At the r2SCAN+rVV10 level, the band of the Si-O stretch of O bonded to Hf and Si (mixed with the Si-O stretch of OH bonded to Si; the lower in wavenumber of 2 such; 4 modes per cell) at the reacting site after the step O-H* + (O)2Hf(C5H5)(NMe2)* → (O)3Hf(C5H5)* + HNMe2 (earlier: HfCp(NMe2)3 binds at O-H and loses NMe2 as HNMe2, then the grafted group loses NMe2 as HNMe2 to another O-H) on amorphous SiO2 with 4.1 OH per nm² (1.5 nm² cell) (remark: one small patch, and a learned potential made the glass; the product may have lower forms) shows a mean bond length ⟨r⟩ of the stretching bonds of 1.617 Å, a bond-projected interatomic force constant in Cartesian coordinates of 25.5 eV/Å² and a relative contribution of the named vibration to the band of 42 %.
At the DFT-PBEsol level, the band of the antisymmetric N-C stretch of CH3 bonded to N (mixed with the rock of CH3 bonded to N; the higher in wavenumber of 2 such; 3 modes per cell) at the reacting site after the step N-H* + Hf(NMe2)4 → N-Hf(NMe2)3* + HNMe2 on amorphous Si3N4 with 4.3 NH2 and 4.3 NH per nm² (1.2 nm² cell) (remark: one small patch, and a learned potential made the glass; the product may have lower forms) shows a mean bond length ⟨r⟩ of the stretching bonds of 1.451 Å.
At the r2SCAN+rVV10 level, the band of the antisymmetric Ga-Cl stretch of Cl bonded to Ga (one mode per cell) at the reacting site after the step GaCl3(g) → GaCl2* + Cl* (at two bonded surface atoms (bare Si and bare Si)) on otherwise hydrogen-covered silicon (110) face (1.3 nm² cell) (remark: the product may have lower forms) shows a mean bond length ⟨r⟩ of the stretching bonds of 2.145 Å and a bond-projected interatomic force constant in Cartesian coordinates of 12.9 eV/Å².
At the DFT-PBEsol level, the band of the antisymmetric Hf-O stretch of O bonded to two Hf and Mo (mixed with the antisymmetric Mo-O stretch of O bonded to two Hf and Mo; the higher in wavenumber of 2 such; one mode per cell) at the reacting site after the step O-H* + O-MoO2Cl* → (O)2MoO2* + HCl (earlier: MoO2Cl2 binds at O-H and loses Cl as HCl) on hydroxylated (001) surface of monoclinic HfO₂ with 7.6 bridging OH groups per nm² (1.1 nm² cell) (remark: the product may have lower forms) shows a mean bond length ⟨r⟩ of the stretching bonds of 2.104 Å.
At the r2SCAN+rVV10 level, the band of the Si-Cl stretch of Cl bonded to Ir and Si (mixed with the bend of IrH bonded to 9 Ir and Si; symmetric Ir-Si stretch of SiH bonded to Cl and two Ir; the lower in wavenumber of 2 such; one mode per cell) at the reacting site before the step SiH2Cl* → SiH2* + Cl* (earlier: SiH2Cl2 dissociates at its bond to Cl) on bare iridium (111) substrate (1.0 nm² cell) (remark: one H had left the Si atom beforehand, which the equation doesn't show) shows a mean bond length ⟨r⟩ of the stretching bonds of 2.135 Å, a bond-projected interatomic force constant in Cartesian coordinates of 8.8 eV/Å² and a relative contribution of the named vibration to the band of 27 %.
According to DFT-PBEsol, the band of the O-H stretch of weakly hydrogen-bonded OH bonded to two Al (the lower in wavenumber of 2 such; one mode per cell) at the reacting site before the step O-SiMe3* + AlMe3 → O-AlMe2* + SiMe4 (earlier: SiMe3(NMe2) binds at O-H and loses NMe2 as HNMe2) on hydroxylated α-Al2O3(0001), with 15.3 bridging OH per nm² (1.4 nm² cell) has a mean bond length ⟨r⟩ of the stretching bonds of 0.969 Å.
At the rev-vdW-DF2 level, the band of the symmetric Mo-C stretch of CH bonded to two C and two Mo (mixed with the skeletal bend at CH bonded to two C and two Mo; Mo-C stretch of CH bonded to two C and Mo; one mode per cell) at the reacting site before the step C5H5* + H* → CpH (earlier: CpH dissociates at a bond to H) on bare Mo(110) (1.1 nm² cell) shows a mean bond length ⟨r⟩ of the stretching bonds of 2.374 Å.